compound & symmetry & lab value & functional & result \\
\hline
orthorhombic TiNb & Cmmm & Ti0.5Nb0.5 (alloy, Im-3m): Young's modulus 85 GPa (polycrystal, annealed 800 °C and water quenched), Debye temperature 236 K (calorimetric, low-temperature specific heat) & PET-OMat-S (machine-learned potential) & G$_{H}$ 24.95 GPa; isotropic Young's modulus in the Voigt–Reuss–Hill (VRH) scheme 70.30 GPa; VRH Poisson's ratio 0.409; longitudinal wave velocity of the polycrystalline aggregate 4.946 km/s; polycrystalline shear wave velocity 1.943 km/s; Debye temperature from elastic wave velocities 251.7 K \\
ScCu2GaO4 & P-3m1 & - & MACE-MPA-0+D3(BJ) (machine-learned potential) & G$_{H}$ 42.07 GPa; isotropic Young's modulus in the Voigt–Reuss–Hill (VRH) scheme 114.0 GPa; C$_{11}$ 181.6 GPa; C$_{12}$ 71.65 GPa; C$_{13}$ 93.14 GPa; C$_{33}$ 368.0 GPa \\